* methylated amorphous SiO2 (a model of SiOCH), with 2.8 Si-CH3 and 1.4 OH per nm², reaction O-[C4H12NSi]* + Ta(NMe2)5 → O-Ta(NMe2)4* + [C4H12NSi]NMe2 (Ta(NMe2)5 = pentakis(dimethylamido)tantalum) at a full inhibitor layer of bis(dimethylamino)dimethylsilane (bound by SiMe2(NMe2)2 + H* → SiC4H12N* + C2H7N; 0.7 per nm²), 1.45 nm² cell, gas at 10 Pa: transition-state theory on optB88-vdW//r2SCAN+rVV10 (remark: not checked against measurements; a higher saddle may lie on the way; from a constrained structure, not a true saddle; one patch of a glass that a learned potential made; the slab may have a lower form; with estimated vibrations) log₁₀ of the net reaction rate per surface site (s⁻¹) at 150 °C, side reactions ignored -26.8, log₁₀ of the net reaction rate per surface site (s⁻¹) at 250 °C, side reactions ignored -22.1, log₁₀ of the net reaction rate per surface site (s⁻¹) at 350 °C, side reactions ignored -18.8
* bare W(110), reaction Hf(NMe2)4 → Hf(NMe2)3* + NMe2* (Hf(NMe2)4 = tetrakis(dimethylamido)hafnium) at a full inhibitor layer of butylphosphonic acid (bound by BuPO3H2 → PC4H10O3* + ½ H2; 5.4 per nm²), 1.48 nm² cell, gas at 10 Pa: transition-state theory on r2SCAN+rVV10 (remark: not checked against measurements; a structure isn't fully relaxed; a surface atom is drawn up, over an unknown barrier; from a constrained structure, not a true saddle; its electronic state is in doubt; the final products' energy is unknown; the inhibitors move aside, over an unknown barrier; with estimated vibrations) log₁₀ of the net reaction rate per surface site (s⁻¹) at 150 °C, side reactions ignored -143.8, log₁₀ of the net reaction rate per surface site (s⁻¹) at 250 °C, side reactions ignored -117.7, log₁₀ of the net reaction rate per surface site (s⁻¹) at 350 °C, side reactions ignored -99.9
* amorphous Si3N4 with 4.3 NH2 and 4.3 NH per nm², reaction N-H* + Ru(PhEt)(Et-chd) → N-Ru(PhEt)(Et-chd·H)* (Ru(PhEt)(Et-chd) = (1-ethyl-1,4-cyclohexadiene)(ethylbenzene)ruthenium), 1.16 nm² cell, gas at 10 Pa: transition-state theory on r2SCAN+rVV10 (remark: this method missed its lab check on sticking probabilities; a lower path may exist; crowded by its periodic images; its edge-sharing tetrahedra may be unusually reactive; one patch of a glass that a learned potential made; the path runs on past a lower product; the product can fall back, so it assumes a further step that takes 1 s; the slab has a lower form; with estimated vibrations) log₁₀ of the net reaction rate per surface site (s⁻¹) at 150 °C, side reactions ignored -23.2, log₁₀ of the net reaction rate per surface site (s⁻¹) at 250 °C, side reactions ignored -21.8, log₁₀ of the net reaction rate per surface site (s⁻¹) at 350 °C, side reactions ignored -20.8, log₁₀ of the net reaction rate per surface site (s⁻¹) at 450 °C, side reactions ignored -20.1
* clean (0001) facet of Ru, reaction Hf(NMe2)4 → C8H23HfN4* + H* (by C-H scission; Hf(NMe2)4 = tetrakis(dimethylamido)hafnium) at a full inhibitor layer of butanethiol (bound by BuSH → C4H9S* + ½ H2; 5.7 per nm²), less one molecule per cell,, cell footprint 1.57 nm², gas pressure set to 10 Pa: transition-state theory on rev-vdW-DF2//r2SCAN+rVV10 (remark: not checked against measurements; a product has no bond to the surface, and might desorb; an unconfirmed saddle; assumes that the H is carried off; with estimated vibrations) log₁₀ of the net reaction rate per surface site (s⁻¹) at 150 °C, side reactions ignored -27.2, log₁₀ of the net reaction rate per surface site (s⁻¹) at 250 °C, side reactions ignored -23.3, log₁₀ of the net reaction rate per surface site (s⁻¹) at 350 °C, side reactions ignored -20.6